Simulation summary

* Sc2BC2 (I4/mmm): GGA-PBEsol lowest optical-branch frequency at the BZ center (negative for an imaginary mode) 211.2 1/cm
* Ta3In2S6 (R32, rhombohedral): GGA-PBEsol density of states within about 0.4 eV of the Fermi energy 0.262 states/eV per atom
* In2GaAs3 (P-4m2, tetragonal): GGA-PBEsol V/N 26.3 Å³/atom
* Nb6IrCo (I4/mmm, tetragonal), on the lattice of V6IrCo: r²SCAN density of states within about 0.2 eV of the Fermi energy 0.734 states/eV per atom